Computed values

compound & space group & method & stiffness coefficient c46 [GPa] \\
\hline
Sn₃GeSe₄ & Pm & r2SCAN+rVV10 & 1.7 \\